Computed values

compound  symmetry  system  method  result  experimental value
δ-Ni2Al3  P-3m1  [0001], [11-20] shear strain component = +1.5%  r2SCAN+rVV10  average DOS within approximately ±0.2 eV of the Fermi level 0.234 states/eV per atom; energy relative to the unstrained structure 0.943 meV atom⁻¹; shear stress τ 1.537 GPa  -
Lu2PbF2  R-3m  -  r2SCAN+D3(BJ)  average DOS within approximately ±0.2 eV of the Fermi level 0.417 states/eV per atom  -
InZnIrZr  F-43m  [110] axis strained by +2%, remaining dimensions unchanged  optB88-vdW  average DOS within approximately ±0.2 eV of the Fermi level 0.296 states/eV per atom; Fermi velocity averaged over the Fermi surface 2.814 10⁵ m/s; energy relative to the unstrained structure 4.449 meV atom⁻¹; uniaxial stress (tension positive) 3.701 GPa  -
InWO4  Cmmm  -  MS-PBEl  average DOS within approximately ±0.2 eV of the Fermi level 0.199 states/eV per atom  -
GeSb3  R-3m  -  HSE  average DOS within approximately ±0.2 eV of the Fermi level 0.287 states/eV per atom  -
GaCo3Mg2  R-3m  ε_biax = +2% in the (0001) plane, all other strains zero  r²SCAN  average DOS within approximately ±0.2 eV of the Fermi level 0.370 states/eV per atom; spin polarisation of the electronic states near the Fermi level -23.54 %; largest local spin magnetic moment μ_spin 1.637 μB; energy relative to the unstrained structure 10.07 meV atom⁻¹; mean in-plane stress (negative in compression) 5.377 GPa  -
Y2MgB6  P6/mmm  -  r2SCAN+SOC  average DOS within approximately ±0.2 eV of the Fermi level 0.287 states/eV per atom  -
W2ZrTa3  P4/mmm  -  HSE12  average DOS within approximately ±0.2 eV of the Fermi level 0.716 states/eV per atom  -
AlNiTi  P63/mmc  -  PBEsol+SOC  average DOS within approximately ±0.2 eV of the Fermi level 0.793 states/eV per atom  -
Cu2MgBaP2  P-3m1  -  BEEF-vdW  average DOS within approximately ±0.2 eV of the Fermi level 0.075 states/eV per atom  -
Y3Si2  R-3m  -  HSE06+D3(BJ)  average DOS within approximately ±0.2 eV of the Fermi level 0.886 states/eV per atom  -
SnGaSb  P-3m1  -  MS1  average DOS within approximately ±0.2 eV of the Fermi level 0.034 states/eV per atom  -
B2 CoTi  -  -  r2SCAN+SOC  average DOS within approximately ±0.2 eV of the Fermi level 0.605 states/eV per atom; largest local spin magnetic moment μ_spin 1.363 μB; maximum on-site orbital magnetic moment (absolute value) 0.039 μB  -
Ag4CuZn  C2/m  -  r2SCAN+SOC  average DOS within approximately ±0.2 eV of the Fermi level 0.258 states/eV per atom  -
InNi6W  P4/mmm  -  LDA  average DOS within approximately ±0.2 eV of the Fermi level 0.815 states/eV per atom  -
Ni2Si  Fm-3m  on the lattice of Ir2Si  r²SCAN  average DOS within approximately ±0.2 eV of the Fermi level 0.565 states/eV per atom; Fermi velocity averaged over the Fermi surface 5.183 10⁵ m/s; spin polarisation of the electronic states near the Fermi level 25.56 %; largest local spin magnetic moment μ_spin 0.208 μB; direction-averaged ω_p 5.937 eV; bulk resistivity × MFP, directional mean 9.406 10⁻¹⁶ Ω m²  unstrained Ni2Si (Pnma): plasma energy = 2.4 eV (optical)